Calculated properties

NaHgNpBr6 in P312, no. 149; r2SCAN+U; electrons per atom (filled shells, Hg 5d) 10; band centre from the valence band top (filled shells, Hg 5d) -6.48 eV; electrons per atom (filled shells, Np 6d) 1.7; electrons per atom (filled shells, Np 5f) 4.2; band centre from the valence band top (filled shells, Np 5f) -0.41 eV; electrons per atom (filled shells, Br 4p) 5.5
L12 CrPt3; DFT (r2SCAN); electrons per atom (filled shells, Cr 3d) 4.9; band centre from the Fermi level (filled shells, Cr 3d) -2.09 eV; electrons per atom (filled shells, Pt 5d) 8.9; band centre from the Fermi level (filled shells, Pt 5d) -3.67 eV
face-centered cubic nickel; DFT (r2SCAN); electrons per atom (filled shells, Ni 3d) 8.8; band centre from the Fermi level (filled shells, Ni 3d) -2.44 eV
MoNiPdPt in P4mm; DFT (r2SCAN); electrons per atom (filled shells, Mo 4d) 5.2; band centre from the Fermi level (filled shells, Mo 4d) -3.06 eV; electrons per atom (filled shells, Ni 3d) 8.8; band centre from the Fermi level (filled shells, Ni 3d) -1.93 eV; electrons per atom (filled shells, Pd 4d) 9.3; band centre from the Fermi level (filled shells, Pd 4d) -2.83 eV
Cs3La2BiSe6 in C2/m, no. 12; r2SCAN+rVV10; electrons per atom (filled shells, Cs 5p) 6.0; band centre from the valence band top (filled shells, Cs 5p) -7.93 eV; electrons per atom (filled shells, La 5d) 1.7; electrons per atom (filled shells, La 4f) 0.2; band centre from the valence band top (filled shells, La 4f) -0.55 eV; electrons per atom (filled shells, Bi 6s) 2.0
Ba2AgO3 in Immm; DFT (r2SCAN); electrons per atom (filled shells, Ag 4d) 9.4; band centre from the valence band top (filled shells, Ag 4d) -4.72 eV; electrons per atom (filled shells, Ba 5p) 5.8; band centre from the valence band top (filled shells, Ba 5p) -12.08 eV; electrons per atom (filled shells, O 2p) 5.2; band centre from the valence band top (filled shells, O 2p) -2.60 eV
LaPd2F8 in C2/m, no. 12; DFT (r2SCAN); electrons per atom (filled shells, F 2p) 5.5; band centre from the valence band top (filled shells, F 2p) -3.74 eV
SrY12Co6 in Im-3; DFT (r2SCAN); electrons per atom (filled shells, Y 4d) 2.1; band centre from the Fermi level (filled shells, Y 4d) -1.45 eV; electrons per atom (filled shells, Co 3d) 8.0; band centre from the Fermi level (filled shells, Co 3d) -1.80 eV
Cu4Mo5O17 in P-1, no. 2; DFT (r2SCAN); electrons per atom (filled shells, Cu 3d) 9.6; band centre from the valence band top (filled shells, Cu 3d) -0.99 eV; electrons per atom (filled shells, Mo 4d) 3.5; band centre from the valence band top (filled shells, Mo 4d) -5.99 eV; electrons per atom (filled shells, O 2p) 4.8; band centre from the valence band top (filled shells, O 2p) -4.90 eV
C15H10BrClO in P-1; r2SCAN+rVV10; electrons per atom (filled shells, C 2p) 2.8; band centre from the valence band top (filled shells, C 2p) -4.76 eV; electrons per atom (filled shells, H 1s) 0.7; band centre from the valence band top (filled shells, H 1s) -5.75 eV; electrons per atom (filled shells, O 2p) 4.6; band centre from the valence band top (filled shells, O 2p) -2.96 eV
ScRu3B4 in Cmcm, no. 63; DFT (r2SCAN); electrons per atom (filled shells, Sc 3d) 1.8; band centre from the Fermi level (filled shells, Sc 3d) -2.72 eV; electrons per atom (filled shells, Ru 4d) 7.1; band centre from the Fermi level (filled shells, Ru 4d) -3.47 eV; electrons per atom (filled shells, B 2p) 2.4; band centre from the Fermi level (filled shells, B 2p) -4.47 eV
CsPbPaS4 in Imma; r2SCAN+rVV10; electrons per atom (filled shells, Pa 5f) 1.7; band centre from the valence band top (filled shells, Pa 5f) -1.24 eV; electrons per atom (filled shells, S 3p) 4.6; band centre from the valence band top (filled shells, S 3p) -1.80 eV
C14H16N2OPd in P-1, no. 2; r2SCAN+rVV10; electrons per atom (filled shells, C 2p) 2.7; band centre from the valence band top (filled shells, C 2p) -5.12 eV; electrons per atom (filled shells, O 2p) 4.7; band centre from the valence band top (filled shells, O 2p) -3.14 eV
TlCaLaBr6 in P-31c, no. 163; r2SCAN+rVV10; electrons per atom (filled shells, Tl 6s) 2.0; band centre from the valence band top (filled shells, Tl 6s) -3.28 eV; electrons per atom (filled shells, Tl 6p) 0.8; electrons per atom (filled shells, La 5d) 1.6; electrons per atom (filled shells, La 4f) 0.2; band centre from the valence band top (filled shells, La 4f) -1.29 eV
C15H16N2O3 in P-1, no. 2; r2SCAN+rVV10; electrons per atom (filled shells, N 2p) 3.1; band centre from the valence band top (filled shells, N 2p) -5.61 eV
La2Pd4GeSb3 in P-4m2, no. 115; DFT (r2SCAN); electrons per atom (filled shells, Sb 5p) 3.4; band centre from the Fermi level (filled shells, Sb 5p) -3.49 eV
Ba4PdCu in P2/m, no. 10; r2SCAN+rVV10; electrons per atom (filled shells, Ba 5p) 6.0; band centre from the Fermi level (filled shells, Ba 5p) -14.39 eV; electrons per atom (filled shells, Pd 4d) 9.7; band centre from the Fermi level (filled shells, Pd 4d) -3.07 eV; electrons per atom (filled shells, Cu 3d) 9.9; band centre from the Fermi level (filled shells, Cu 3d) -3.08 eV
LiGdNiPb in F-43m, no. 216; DFT (r2SCAN); electrons per atom (filled shells, Pb 6s) 1.4; band centre from the valence band top (filled shells, Pb 6s) -9.14 eV; electrons per atom (filled shells, Pb 6p) 3.3; band centre from the valence band top (filled shells, Pb 6p) -2.54 eV
MoO(OH) in P2_1/m, no. 11; r2SCAN+U+rVV10; electrons per atom (filled shells, Mo 4d) 4.1; band centre from the valence band top (filled shells, Mo 4d) -2.84 eV; electrons per atom (filled shells, O 2p) 5.0; band centre from the valence band top (filled shells, O 2p) -4.48 eV; electrons per atom (filled shells, H 1s) 0.3; band centre from the valence band top (filled shells, H 1s) -7.90 eV
MgPd6Cu5 in Cmmm, no. 65; DFT (r2SCAN); electrons per atom (filled shells, Pd 4d) 9.5; band centre from the Fermi level (filled shells, Pd 4d) -2.60 eV; electrons per atom (filled shells, Cu 3d) 9.8; band centre from the Fermi level (filled shells, Cu 3d) -2.04 eV
Y2Rh3PdGa4 in P-4m2; DFT (r2SCAN); electrons per atom (filled shells, Y 4d) 1.8; band centre from the Fermi level (filled shells, Y 4d) -2.70 eV; electrons per atom (filled shells, Rh 4d) 8.4; band centre from the Fermi level (filled shells, Rh 4d) -2.63 eV; electrons per atom (filled shells, Pd 4d) 9.2; band centre from the Fermi level (filled shells, Pd 4d) -3.73 eV
LaAu2Ga2Sn in P-3m1, no. 164; DFT (r2SCAN); electrons per atom (filled shells, Ga 4s) 1.3; band centre from the Fermi level (filled shells, Ga 4s) -6.33 eV; electrons per atom (filled shells, Ga 4p) 2.1; band centre from the Fermi level (filled shells, Ga 4p) -3.31 eV; electrons per atom (filled shells, Sn 5s) 1.5; band centre from the Fermi level (filled shells, Sn 5s) -7.13 eV
ScZr2Ni3Al3 in Amm2; DFT (r2SCAN); electrons per atom (filled shells, Sc 3d) 1.9; band centre from the Fermi level (filled shells, Sc 3d) -1.95 eV; electrons per atom (filled shells, Zr 4d) 3.1; band centre from the Fermi level (filled shells, Zr 4d) -2.29 eV; electrons per atom (filled shells, Ni 3d) 8.8; band centre from the Fermi level (filled shells, Ni 3d) -2.26 eV
C16H8O10V2 in I4_122, no. 98; r2SCAN+rVV10; electrons per atom (filled shells, O 2p) 4.7; band centre from the valence band top (filled shells, O 2p) -5.03 eV
Fe3Ni12Ge in P4/mmm; DFT (r2SCAN); electrons per atom (filled shells, Fe 3d) 6.6; band centre from the Fermi level (filled shells, Fe 3d) -3.85 eV; electrons per atom (filled shells, Ni 3d) 8.8; band centre from the Fermi level (filled shells, Ni 3d) -2.43 eV; electrons per atom (filled shells, Ge 4s) 1.5; band centre from the Fermi level (filled shells, Ge 4s) -9.95 eV
Ga4SnO7 in Pmn21; DFT (r2SCAN); electrons per atom (filled shells, Sn 5p) 1.0; band centre from the valence band top (filled shells, Sn 5p) -2.47 eV; electrons per atom (filled shells, O 2p) 5.0; band centre from the valence band top (filled shells, O 2p) -3.01 eV
BaCa(HPO4)2 in P2_1/c, no. 14; DFT (r2SCAN); electrons per atom (filled shells, Ba 5p) 6.0; band centre from the valence band top (filled shells, Ba 5p) -10.16 eV; electrons per atom (filled shells, H 1s) 0.4; band centre from the valence band top (filled shells, H 1s) -7.68 eV; electrons per atom (filled shells, P 3p) 1.1; band centre from the valence band top (filled shells, P 3p) -4.75 eV
KAg3TiS4 in P-43m; r2SCAN+rVV10; electrons per atom (filled shells, K 3p) 6.0; band centre from the valence band top (filled shells, K 3p) -13.66 eV; electrons per atom (filled shells, Ag 4d) 9.8; band centre from the valence band top (filled shells, Ag 4d) -3.55 eV; electrons per atom (filled shells, Ti 3d) 2.8; band centre from the valence band top (filled shells, Ti 3d) -2.84 eV
MgPdPtCu in Pmmm, no. 47; DFT (r2SCAN); electrons per atom (filled shells, Pd 4d) 9.5; band centre from the Fermi level (filled shells, Pd 4d) -2.81 eV; electrons per atom (filled shells, Pt 5d) 9.3; band centre from the Fermi level (filled shells, Pt 5d) -2.89 eV; electrons per atom (filled shells, Cu 3d) 9.8; band centre from the Fermi level (filled shells, Cu 3d) -2.24 eV
Mg6PtAg5 in Cmmm; DFT (r2SCAN); electrons per atom (filled shells, Pt 5d) 9.5; band centre from the Fermi level (filled shells, Pt 5d) -3.16 eV; electrons per atom (filled shells, Ag 4d) 9.9; band centre from the Fermi level (filled shells, Ag 4d) -5.40 eV
Mg3Pd2Zn7 in R-3m, no. 166; DFT (r2SCAN); electrons per atom (filled shells, Pd 4d) 9.6; band centre from the Fermi level (filled shells, Pd 4d) -3.11 eV; electrons per atom (filled shells, Zn 3d) 10; band centre from the Fermi level (filled shells, Zn 3d) -7.69 eV
In3AlTe4 in Pmn2_1, no. 31; r2SCAN+rVV10; electrons per atom (filled shells, In 5s) 1.6; band centre from the Fermi level (filled shells, In 5s) -4.28 eV; electrons per atom (filled shells, In 5p) 1.4; electrons per atom (filled shells, Al 3p) 1.8; electrons per atom (filled shells, Te 5s) 1.7; band centre from the Fermi level (filled shells, Te 5s) -11.58 eV